Calculated properties

formula; symmetry; system; method; remark; result; experiment
MgSnSe2; R-3m; -; PBEsol; -; E_form -0.80 eV per atom; -
orthorhombic Bi₂S₂BrI; #25; -; LDA; doubtful: it relaxed to a cell whose proportions differ from the given one's by over 8%; electron effective mass m* 0.16 m0; -
tetragonal InAu₂Pt; #119; -; r2SCAN; -; "unit cell dimension a 4.079 Å; c 8.412 Å; ρ 16.70 g/cc; mean NN distance 2.885 Å"; -
MoSi2-type AlAu₂; #139; -; PBEsol; -; frequency of the lowest Γ-point optical mode (negative values denote imaginary frequencies) 91.97 1/cm; -
rhombohedral Zn₃HgS₃Te; #160; uniaxial strain ∥ [11̄00]: +1.6%, transverse dimensions constant; PBEsol; -; "strain energy 1.479 meV per atom; uniaxial stress (tension positive) 1.385 GPa"; -
orthorhombic ZrHfO₄; #65; -; PBEsol; -; calculated minimum direct energy gap 3.661 eV; -
tetragonal Zn₂RhSc₂La; #107; -; SG4; -; V/N 19.9 Å^3/atom; -
monoclinic Sn₅GeSi₃C; #8; -3% equibiaxial strain in (001); PBEsol; -; frequency of the lowest Γ-point optical mode (negative values denote imaginary frequencies) 45.29 1/cm; -
YSc2AlN4; R-3m; -; HSE06; -; frequency of the lowest Γ-point optical mode (negative values denote imaginary frequencies) 138.1 1/cm; -
Ni3In2Se2; R-3m; -1.5% biaxial strain in the (11-20) plane; r2SCAN; without LO-TO splitting; highest optical phonon frequency at Γ 342 1/cm; -
Al3N2P; Imm2; +1.6% biaxial strain in the (001) plane, other dimensions held; LDA; -; "strain energy 6.646 meV per atom; half-trace of the in-plane stress tensor (compression negative) 5.002 GPa"; -
orthorhombic K₂Sr₂AsPO₈; #38; lattice fixed to that of Sr₂Ag₂AsPO₈; AM05; -; calculated minimum direct energy gap 4.411 eV; -
ZnAl2SnP4; I-42m; on the lattice of ZnAl2SnAs4; PBEsol; -; frequency of the lowest Γ-point optical mode (negative values denote imaginary frequencies) 97.60 1/cm; -
hexagonal Mo₂HfSe₂Te₄; #187; -; r2SCAN+rVV10; -; "ρ 7.258 g/cc; mean NN distance 2.708 Å; unit cell dimension a 3.582 Å; c 21.38 Å; Hf-site bond length averaged over the 6 nearest neighbours 2.666 Å"; -
tetragonal Al₂Ni₃ZnTi₂; #115; -; HSE06; -; bulk modulus 160 GPa; -
Cs2KRbO4Cl2; Cm; -; r2SCAN+D4; -; V/N 27.9 Å^3/atom; -
stannite SnCdCu₂S₄; -; -; PBEsol; -; V/N 20.7 Å^3/atom; -
orthorhombic AlV₂; #63; +1% equibiaxial strain in (010); GAM; -; "DOS within ~0.2 eV of E_F 0.978 states/eV per atom; strain energy 1.363 meV per atom; half-trace of the in-plane stress tensor (compression negative) 1.574 GPa"; -
rhombohedral AlScN₂; #166; +1% equibiaxial strain in (0001); PBEsol; -; calculated band-gap energy 0.45 eV; -
monoclinic ZnN₆; #5; -; PET-OMat-S (machine-learned potential); without LO-TO splitting; highest optical phonon frequency at Γ 2314 1/cm; -
rhombohedral Ni₃Mg₂As; #166; -; SevenNet-0 (machine-learned potential); -; "elastic tensor component C44 39.08 GPa; Voigt-Reuss-Hill Poisson ratio ν_VRH 0.333; longitudinal wave velocity of the polycrystalline aggregate 5.331 km/s; shear sound speed (polycrystalline) 2.669 km/s; θ_D from elastic constants 371.5 K"; -
Ga6N2P3As; P3m1; +3% biaxial strain in the (0001) plane; MACE-MPA-0 (machine-learned potential); -; "strain energy 14.89 meV per atom; half-trace of the in-plane stress tensor (compression negative) 4.146 GPa"; -
triclinic Al₂AgCuC₂O₂Cl₈; #1; +1.5% axial strain in the [010] direction; rVV10; -; frequency of the lowest Γ-point optical mode (negative values denote imaginary frequencies) 26.84 1/cm; -
V4WRu; Cmmm; -; r2SCAN; -; maximum distance from W to its first-shell neighbors 2.610 Å; -
tetragonal BSi₂As; #122; +0.75% equibiaxial strain in (001); r2SCAN; -; V/N 16.4 Å^3/atom; -
Zr2AgIn; Pmmm; -; HISS; -; "DOS within ~0.2 eV of E_F 0.488 states/eV per atom; avg. Fermi velocity v_F 5.900 10⁵ m/s; G_Hill 47.20 GPa; E_VRH 123.3 GPa; Voigt-Reuss-Hill Poisson ratio ν_VRH 0.306; longitudinal wave velocity of the polycrystalline aggregate 4.583 km/s"; -
monoclinic PtSnS₂TeSe; #12; +1.2% axial strain in the [010] direction; r2SCAN+D3(BJ); -; "maximum distance from S to its first-shell neighbors 2.631 Å; ⟨ε_⊥⟩ -0.556 %"; -
cubic MnCr₂Ta; #216; (111) in-plane biaxial strain of +2.4%, no out-of-plane cell relaxation; HSE06; -; frequency of the lowest Γ-point optical mode (negative values denote imaginary frequencies) 175.7 1/cm; -
Mg4N2BrI; R-3m; -; HSE06; -; V/N 16.2 Å^3/atom; -
cubic Cu₄ZrMg; #216; -; r2SCAN+SOC; -; V/N 14.3 Å^3/atom; -
trigonal Ag₂SrS₂; #164; -; r2SCAN; -; E_form -1.08 eV per atom; -
tetragonal AlP; #136; +3% equibiaxial strain in (100); PBEsol; doubtful; low-frequency dielectric constant 10.9; unstrained AlP (F-43m): static permittivity 9.8 (300 K)